Computed values

r²SCAN+U predicts that InCrF₄ (space group C2/c) has a mh* (∥ c) of 0.42 m_0, a b-axis hole mass mh,b of 1.4 m_0 and a hole effective mass along a* of 30 m_0.
r²SCAN predicts that ordered In₁.₅Ga₀.₅O₃ (space group Cmc2₁) has a mh* (∥ c) of 0.80 m_0, a b-axis hole mass mh,b of 18 m_0 and an a-axis hole mass mh,a of 27 m_0.
r²SCAN gives Zn4B2S6O25 (space group P-3) a mh (∥ ab) of 9.2 m_0 and a mh* (∥ c) of 36 m_0.
r²SCAN+U predicts that UB4O8 (space group C2/c) has a hole effective mass at 2° from the c axis of 1.6 m_0, a b-axis hole mass mh,b of 3.1 m_0 and an effective hole mass along a direction tilted 2° from the normal to the b–c plane of 32 m_0.
r²SCAN predicts that Ba₂SnF₈ (space group C2/m) has a mh* (∥ c) of 1.0 m_0.
r²SCAN+U gives RaCrF₄ (space group I4/mcm) a mh (∥ ab) of 27 m_0.
r²SCAN+rVV10 gives KH₂SCl (space group Pmma) an a-axis hole mass mh,a of 0.98 m_0, a mh* (∥ c) of 6.9 m_0 and a b-axis hole mass mh,b of 32 m_0.
r²SCAN+rVV10 gives Fr₃K(TeO₃)₂ (space group P3̄m1) a mh (∥ ab) of 27 m_0 and a mh* (∥ c) of 1.5 m_0.
r²SCAN+rVV10 predicts that C₃₀H₂₀Cu₄N₂O₁₆ (space group P1̄) has an effective hole mass along a direction tilted 11° from the normal to the b–c plane of 40 m_0.
r²SCAN+rVV10 gives Na₂PuSnCl₈ (space group P2/m) an effective hole mass mh parallel to [101] of 0.56 m_0 and a b-axis hole mass mh,b of 5.8 m_0.
r²SCAN predicts that SrEu(CN₂)Br₂ (space group Cm) has an a-axis hole mass mh,a of 26 m_0 and a b-axis hole mass mh,b of 45 m_0.
r²SCAN+rVV10 predicts that C34H42Si4 (space group P-1) has an effective mass of holes at an angle of 3° to [11̄0] of 3.1 m_0 and an effective hole mass along a direction tilted 27° from the normal to the b–c plane of 6.2 m_0.
r²SCAN+U gives Ce₅C₂Cl₉ (space group P1̄) a hole effective mass at 8° from the c axis of 7.4 m_0 and an effective mass of holes at 15° to the ac-plane normal of 37 m_0.
r²SCAN gives Rb2HgAcF8 (space group P-1) a hole effective mass at 15° from the normal to the ab plane of 18 m_0 and an effective hole mass along a direction tilted 16° from the normal to the b–c plane of 38 m_0.
r²SCAN+rVV10 gives Li₂SrPbBr₆ (space group R3) a mh (∥ ab) of 2.0 m_0 and a mh* (∥ c) of 3.0 m_0.
r²SCAN+rVV10 gives CaIrCl₆ (space group C2/m) an effective mass of holes at an angle of 16° to [101] of 14 m_0, a b-axis hole mass mh,b of 16 m_0 and an effective mass of holes at an angle of 8° to [101̄] of 25 m_0.
r²SCAN predicts that NaAg₂AsS₄ (space group I4̄2m) has a mh (∥ ab) of 1.2 m_0 and a mh* (∥ c) of 0.68 m_0.
r²SCAN+U predicts that LiCoPdO4 (space group Imma) has an a-axis hole mass mh,a of 3.2 m_0, a b-axis hole mass mh,b of 5.3 m_0 and a mh* (∥ c) of 5.9 m_0.
r²SCAN predicts that Ba₂Cu₂P₂Te₂O₁₃ (space group C2/c) has a mh* (∥ c) of 2.0 m_0 and a hole effective mass along a* of 15 m_0.
r²SCAN+U+rVV10 predicts that MnPtI₆ (space group P3̄1m) has a mh (∥ ab) of 1.7 m_0 and a mh* (∥ c) of 3.4 m_0.
r²SCAN+rVV10 gives Mn₃Si₂Te₆ (space group P3̄1c) a mh (∥ ab) of 0.78 m_0 and a mh* (∥ c) of 0.62 m_0.
r²SCAN gives TlRa₂BiO₆ (space group I4/m) a mh (∥ ab) of 0.85 m_0 and a mh* (∥ c) of 1.1 m_0.
r²SCAN+rVV10 predicts that C₂₆H₄₀P₂ (space group P1̄) has an effective mass of holes at an angle of 4° to [11̄0] of 4.8 m_0 and a hole effective mass at 11° from the normal to the ab plane of 14 m_0.
r²SCAN+U predicts that In₃UBr₂Cl₆ (space group C2/m) has a b-axis hole mass mh,b of 19 m_0.